Si-I, vanadium at a substitutional site, charge 0, spin 1/2, about D2d symmetry, nucleus: V with 4 Si at 2.45 to 2.46 Å, part of the defect and with the most spin; PBEsol on HSE06 geometries (remark: transition-metal guests' couplings missed their lab check; the ground state is unsure; not a gapped ground state in this method; sensitive to the k-mesh; the orbital term is left out, and may be large); isotropic ⁵¹V hyperfine coupling constant -32.0 MHz; ⁵¹V anisotropic hyperfine coupling constant b (A_∥ = A_iso + 2b) -29.8 MHz